Calculated properties

When an O vacancy near the interface of amorphous HfO2 on monolayer WSe2 (6.3 Å into the amorphous HfO2 from interface 1, at a site bonded to 3 Hf) is calculated with HISS (remark: one site in one model; shallow levels aren't counted; a nearby site is lower; a lower state of another sort isn't counted; includes a wider rearrangement of the stack; a lower structure may be missing), the stable charge state across the band gap of monolayer WSe2 is 2 e.